Computed values

1. antiferrodistortive TiSrO3, Co replacing Ti, μ_tot(q = -1) = 4 μB, μ_tot(q = -2) = 3 μB: HSE06 (remark: a real capture probably passes through an excited state; depends on the cell's size; may include a distortion of the host itself; from an extrapolated curve; such barriers missed their lab check, and real ones can be far lower) classical hole trapping barrier from configuration-coordinate potential energy curves, defect charge -2 before capture 0.24 eV
2. ZnGaInO4 (P2/m, monoclinic), Al replacing Ga paired with an O interstitial, ordered cations, spin moment of 0 μB in the +2 charge state and 1 μB in the +1 charge state: HSE06 (remark: one vibration describes it poorly; such barriers missed their lab check, and real ones can be far lower) classical hole trapping barrier from configuration-coordinate potential energy curves, defect charge +1 before capture 1.18 eV
3. bixbyite In2O3 (Ia-3, cubic), Mg replacing In paired with an In vacancy, In sites with 6 O ligands, mean bond length 2.18 Å, and 6 O ligands, mean bond length 2.19 Å, net spin moment 3 μB when the charge is +1 and 2 μB when it is 0: r²SCAN (remark: the same atoms are lower as another defect; from an extrapolated curve; such barriers missed their lab check, and real ones can be far lower) classical electron trapping barrier from configuration-coordinate potential energy curves, defect charge +1 before capture 0.70 eV
4. 4H-SiC, N replacing C paired with a C vacancy, C h site and C k site, spin polarization 0 μB at q=+3, 1 μB at q=+2, metastable atomic arrangement at q=+2: HISS (remark: the pair isn't bound at some charges; from an extrapolated curve; such barriers missed their lab check, and real ones can be far lower) classical electron trapping barrier from configuration-coordinate potential energy curves, defect charge +3 before capture 1.31 eV
5. rutile SnO2, C replacing O, total magnetic moment 0 μB for q = +4 and 1 μB for q = +3, metastable configuration at q = +3: DD-r2SCAN (remark: it has rearranged away from the named sites; one charge is never the lowest (negative U); the same atoms are lower as another defect; an unsure charge correction; from an extrapolated curve; such barriers missed their lab check, and real ones can be far lower) classical electron trapping barrier from configuration-coordinate potential energy curves, defect charge +4 before capture 0.01 eV, Marcus activation energy for electron capture by the defect in charge state +4 0.00 eV, non-radiative hole-capture barrier by Marcus theory, starting from charge state +3 0.99 eV
6. CuAu-I ordered GaInAs2, Fe replacing Ga, μ_tot(q = 0) = 5 μB, μ_tot(q = -1) = 4 μB: DD-r2SCAN (remark: such barriers missed their lab check, and real ones can be far lower) classical electron trapping barrier from configuration-coordinate potential energy curves, defect charge 0 before capture 0.04 eV, Marcus activation energy for electron capture by the defect in charge state 0 0.04 eV, classical hole trapping barrier from configuration-coordinate potential energy curves, defect charge -1 before capture 0.43 eV, non-radiative hole-capture barrier by Marcus theory, starting from charge state -1 0.40 eV
7. monoclinic HfO2 (P21/c, monoclinic), H interstitial paired with an O interstitial, μ_tot(q = 0) = 1 μB, μ_tot(q = -1) = 0 μB: HISS (remark: one charge is never the lowest (negative U); such barriers missed their lab check, and real ones can be far lower) classical electron trapping barrier from configuration-coordinate potential energy curves, defect charge 0 before capture 0.86 eV, Marcus activation energy for electron capture by the defect in charge state 0 1.07 eV
8. rutile TiO2 (P42/mnm, tetragonal), Re replacing Ti, μ_tot(q = +3) = 0 μB, μ_tot(q = +2) = 1 μB: HISS (remark: depends on the cell's size; the host also self-traps holes; such barriers missed their lab check, and real ones can be far lower) classical hole trapping barrier from configuration-coordinate potential energy curves, defect charge +2 before capture 0.23 eV, non-radiative hole-capture barrier by Marcus theory, starting from charge state +2 0.23 eV